Simulation summary

compound & space group & functional & total magnetic moment per atom [μB per atom] \\
\hline
Bi4GaTe7 & P-3m1 & r2SCAN+rVV10 & 0.00 \\
Hf2Pd3Hg & P4mm & DFT-r2SCAN & 0.00 \\